DFT results

* Cs3Fe4O7(OH)·H2O (space group P1): PBE maximum local magnetic moment 3.19 μB, μ_0M_s 0.00 T, lowest energy among non-FM spin configurations, referenced to FM -677 meV per magnetic atom
* LiYbSi2O6 (space group C2/c): the free ion's multiplets effective magnetic moment of the free f ion at 300 K 4.5 μB